{"formula": "HCO on Ru(101̄5) with 1.2 dmpd nm⁻² preadsorbed", "case": "1.69 nm² cell, dmpd: 2,4-dimethylpentadienyl", "xc": "optB88-vdW//rev-vdW-DF2", "remark": "the same calculation in rev-vdW-DF2 missed its lab check on clean surfaces; the clean surface's cell may differ in width", "adsorption energy penalty vs. the clean surface (positive = weaker binding) [eV]": -0.04}